DFT results

According to r2SCAN+U, Ga2Cr4O9 (space group P-3c1, #165) has an effective hole mass parallel to the ab plane of 5.5 m_0.

According to r2SCAN+rVV10, CaGa2Te4 (space group I-4, #82) has an effective hole mass parallel to the ab plane of 1.9 m_0 and a m*_h,∥c of 1.7 m_0.

According to r2SCAN, ZnSnSi2O6 (space group C2/c, #15) has a hole effective mass at 3° from the c axis of 2.2 m_0, a valence-band hole effective mass at an angle of 3° to the reciprocal axis a* of 19 m_0 and a m_h* along b of 22 m_0.

At the r2SCAN+rVV10 level, Sr4Se3S (space group R-3m, #166) shows an effective hole mass parallel to the ab plane of 0.84 m_0 and a m*_h,∥c of 1.1 m_0.

At the r2SCAN level, TlP4N7 (space group Pmn21) shows an a-axis hole mass m_h,a of 0.93 m_0, a m_h* along b of 1.5 m_0 and a m*_h,∥c of 4.7 m_0.

At the r2SCAN+rVV10 level, C9H15NO7S (space group P1) shows a hole effective mass at 11° from the c axis of 5.1 m_0, a hole mass 17° off the (010) normal of 16 m_0 and an effective mass of holes at 15° to the a-axis of 30 m_0.

According to r2SCAN, ZrH2Te (space group R3m) has an effective hole mass parallel to the ab plane of 0.23 m_0 and a m*_h,∥c of 0.85 m_0.

At the r2SCAN level, Gd2HfS5 (space group Pnma, #62) shows a m*_h,∥c of 0.49 m_0, a m_h* along b of 0.76 m_0 and an a-axis hole mass m_h,a of 1.0 m_0.